Q: What does PBEsol+D3 give for LaAlSeS (Pm, no. 6) (remark: doubtful: the cell and its end members may not have kept one structure)?
A: The LaAlSe2–LaAlS2 mixing energy (Pmn21 endmembers as reference) is 20.40 meV per atom.

Task: estimate the HSE06 result for La2Al2Se3S (Pm, no. 6) (remark: doubtful: the cell and its end members may not have kept one structure).
Answer: LaAlSe2–LaAlS2 mixing energy (Pmn21 endmembers as reference) 9.353 meV per atom